Simulation summary

optB88-vdW on rev-vdW-DF2 geometries predicts that an ordered monolayer of the carboxylic acid C12H24O3 (R-COOH → RCOO* + ½ H2, R = 11-hydroxyundecyl) on bare (111)-oriented iridium surface (5.24 molecules/nm², 1 per cell) (remark: not checked against measurements; noisy by about 0.05 eV) has a work function of the surface without the monolayer of 5.77 eV.